Simulation summary

cubic PdTi<sub>3</sub> (space group Pm-3n); DFT (r2SCAN) (remark: without LO-TO splitting); top zone-centre optical mode 292 cm-1
Sc2Sn (space group P63/mmc); HISS; computed band gap E<sub>g</sub> 0.00 eV
rhombohedral PdCo<sub>3</sub>Si<sub>4</sub> (space group R3); DFT (PBEsol); incompressibility 223 GPa
tetragonal SiPtO<sub>4</sub> (space group I4<sub>1</sub>md); DFT (PBEsol); CBM effective mass 0.53 m0
trigonal LN, -2% biaxial strain in the (0001) plane; GLLB-SC; computed min. direct gap 6.175 eV [measured: unstrained LiNbO3 (R3c): smallest direct gap 3.9 eV (single crystal, 298 K, direct transition)]
rhombohedral SrBaNF (space group R3m); DFT (r2SCAN); ΔH<sub>f</sub> -2.04 eV per atom
layered lithium cobaltate (space group R-3m); SCAN0; computed min. direct gap 5.928 eV
rhombohedral BiCuSe<sub>2</sub> (space group R3m); PET-OMat-S (machine-learned potential); V/N 30.0 Å³ per atom
triclinic SnZn<sub>2</sub>SiAsP<sub>3</sub> (space group P1); DFT (r2SCAN); ΔH<sub>f</sub> -0.31 eV per atom
hexagonal AgZrCd (space group P6<sub>3</sub>/mmc); PET-MAD-S 1.6 (machine-learned potential); incompressibility 92 GPa
hexagonal Ir<sub>6</sub>WTa (space group P-6m2); hybrid DFT (HSE06); density of electronic states g(E) within roughly 0.2 eV on either side of the Fermi level 0.341 states/eV per atom
hexagonal PtRhTi<sub>2</sub>Ge<sub>2</sub> (space group P-6m2); PET-OMat-S (machine-learned potential); incompressibility 162 GPa